Calculated properties

r2SCAN run on an extra Nb atom in amorphous MoN, relaxed from the largest voids, mean over sites (remark: this method missed its lab check; a learned potential made the glass; single hops understate the barrier to diffusion) finished: single-hop diffusion barrier, easiest hop = 1.35 eV, solution energy at the transition state of the lowest-barrier hop (bulk Nb reference) = 0.53 eV
r2SCAN run on an extra Y atom in amorphous Ru50Ti50, relaxed from the largest voids, mean over sites (remark: this method missed its lab check; a learned potential made the glass; the glass settled further at some sites; single hops understate the barrier to diffusion) finished: single-hop diffusion barrier, easiest hop = 1.66 eV
RPBE on r²SCAN geometries run on an extra La atom in amorphous W4N, relaxed from the largest voids, mean over sites (remark: the same calculation in r2SCAN missed its lab check; a learned potential made the glass; other atoms move most in some hops; single hops understate the barrier to diffusion) finished: single-hop diffusion barrier, easiest hop = 2.74 eV, solution energy at the transition state of the lowest-barrier hop (bulk La reference) = 5.36 eV
r2SCAN run on interstitially incorporated B in amorphous Zr₄₁Si₁₁N₄₈, seeded in the largest open-volume sites and relaxed, site-averaged (remark: this method missed its lab check; a learned potential made the glass; single hops understate the barrier to diffusion) finished: single-hop diffusion barrier, easiest hop = 1.06 eV, solution energy at the transition state of the lowest-barrier hop (bulk B reference) = 1.57 eV
RPBE on r²SCAN geometries run on interstitially incorporated B in amorphous Ti₃₈B₂₅N₃₇, seeded in the largest open-volume sites and relaxed, site-averaged (remark: the same calculation in r2SCAN missed its lab check; a learned potential made the glass; single hops understate the barrier to diffusion) finished: single-hop diffusion barrier, easiest hop = 0.98 eV, solution energy at the transition state of the lowest-barrier hop (bulk B reference) = 1.38 eV
r2SCAN run on interstitially incorporated Zn in amorphous Cu₅₀Zr₅₀, seeded in the largest open-volume sites and relaxed, site-averaged (remark: this method missed its lab check; a learned potential made the glass; other atoms move most in some hops; single hops understate the barrier to diffusion) finished: single-hop diffusion barrier, easiest hop = 0.73 eV
RPBE on r²SCAN geometries run on interstitially incorporated Li in amorphous Ta₄₀W₃₅Si₂₅, seeded in the largest open-volume sites and relaxed, site-averaged (remark: the same calculation in r2SCAN missed its lab check; a learned potential made the glass; other atoms move most in some hops; the glass settled further at some sites; single hops understate the barrier to diffusion) finished: single-hop diffusion barrier, easiest hop = 1.07 eV, solution energy at the transition state of the lowest-barrier hop (bulk Li reference) = 1.93 eV
RPBE on r²SCAN geometries run on interstitially incorporated Zr in amorphous Cu₅₀Ta₅₀, seeded in the largest open-volume sites and relaxed, site-averaged (remark: the same calculation in r2SCAN missed its lab check; a learned potential made the glass; other atoms move most in some hops; single hops understate the barrier to diffusion) finished: single-hop diffusion barrier, easiest hop = 1.28 eV
PBEsol on r²SCAN geometries run on interstitially incorporated Zr in amorphous Ru₅₀Ti₅₀, seeded in the largest open-volume sites and relaxed, site-averaged (remark: the same calculation in r2SCAN missed its lab check; a learned potential made the glass; single hops understate the barrier to diffusion) finished: single-hop diffusion barrier, easiest hop = 1.25 eV
RPBE on r²SCAN geometries run on interstitially incorporated Bi in amorphous Pd₈₀Si₂₀, seeded in the largest open-volume sites and relaxed, site-averaged (remark: the same calculation in r2SCAN missed its lab check; a learned potential made the glass; single hops understate the barrier to diffusion) finished: single-hop diffusion barrier, easiest hop = 0.81 eV
RPBE on r²SCAN geometries run on interstitially incorporated Sb in amorphous Ru₅₀Zr₅₀, seeded in the largest open-volume sites and relaxed, site-averaged (remark: the same calculation in r2SCAN missed its lab check; a learned potential made the glass; single hops understate the barrier to diffusion) finished: single-hop diffusion barrier, easiest hop = 1.13 eV
r2SCAN run on an extra Na atom in amorphous Ti47N33O20, relaxed from the largest voids, mean over sites (remark: this method missed its lab check; a learned potential made the glass; other atoms move most in some hops; single hops understate the barrier to diffusion) finished: single-hop diffusion barrier, easiest hop = 1.15 eV, solution energy at the transition state of the lowest-barrier hop (bulk Na reference) = 1.61 eV